{"formula": "BaAgSi2P3", "sg": "P21/m, no. 11", "xc": "r2SCAN", "mean distance from the Ag site to its 3 nearest neighbours [Å]": 2.503}